Formula & Space group & System & Method & Remark & Average electron effective mass [m_0] & measured \\
\hline
RbZnScN2 & P-4m2, No. 115 & - & DFT (PBE) & - & 0.28 & - \\
AlB7N8 & Pmm2, No. 25 & - & r2SCAN+D3(BJ) & doubtful & 0.82 & - \\
GeSi2O6 & C2 & - & DFT (PBEsol) & - & 0.52 & - \\
Sr2TiSnO6 & P4/mmm & - & DFT (PBE) & - & 0.66 & - \\
ordered WS1.75Te0.25 & Cm, No. 8 & [100] axis strained uniaxially by -1.6% & GFN1-xTB (tight binding) & - & 0.70 & - \\
H4SnN2F2 & C2/m, No. 12 & - & r2SCAN+D3(BJ) & - & 0.41 & - \\
SnZnO2 & P4mm, No. 99 & - & PBE+D3(BJ) & doubtful & 0.32 & - \\
Bi2SbAsSe3Te3 & - & 2D slab, in-plane strain: -2%, biaxial & DFT (PBEsol) & - & 0.10 & - \\
Cs2Tl2BrCl5 & I4mm, No. 107 & -3.6% uniaxial deformation along [100], cell otherwise fixed & DFT (PBEsol) & - & 0.21 & - \\
Sr2HfTiO6 & Amm2, No. 38 & +1.5% [001]/[100] shear strain & DFT (r2SCAN) & - & 1.95 & - \\
ordered Hf0.5Zr0.5O2 & Pc, No. 7 & pressurized to 8 GPa & DFT (r2SCAN) & doubtful & 1.57 & - \\
ZrSiC2 & Cm, No. 8 & - & DFT (PBE) & doubtful & 1.81 & - \\
24R-SiC & R3m & +1% biaxial strain in the (0001) plane, other dimensions held & DFT (PBEsol) & - & 0.43 & unstrained SiC (phase not stated): electron mass = 0.6 m_e \\
La4CuAlO8 & C2/m, No. 12 & +1.2% (010) biaxial strain & DFT (PBEsol) & doubtful & 1.58 & - \\
ordered GaTe0.25Se0.75 & P3m1, No. 156 & [0001] axis strained uniaxially by +1% & r2SCAN+D3(BJ) & - & 0.13 & - \\
LiZnSb & P63mc & - & AM05+U & - & 0.31 & - \\
Na2TeO3 & Pma2, No. 28 & - & RPBE & - & 0.97 & - \\
Ba2BiNbO6 & Pmm2, No. 25 & - & DFT (PBEsol) & doubtful & 1.55 & - \\
In2GaAlO6 & Cm, No. 8 & biaxially strained by +3% in the (001) plane, cell otherwise fixed & DFT (LDA) & - & 0.22 & - \\
MgAl2HfO6 & P-3m1, No. 164 & - & DFT (r2SCAN) & doubtful & 1.69 & - \\
InGa3Al2As6 & P3m1, No. 156 & -0.5% (11-20) biaxial strain & DFT (r2SCAN) & - & 0.11 & - \\
ScCu2InO4 & C2/m, No. 12 & biaxially strained by -4.5% in the (010) plane, cell otherwise fixed & DFT (LDA) & - & 0.50 & - \\
SnSi3O8 & C2/m & - & DFT (PBE) & - & 0.38 & - \\
Ga7AlP3As5 & Pm, No. 6 & biaxially strained by +2% in the (001) plane, cell otherwise fixed & DFT (PBEsol) & - & 0.05 & - \\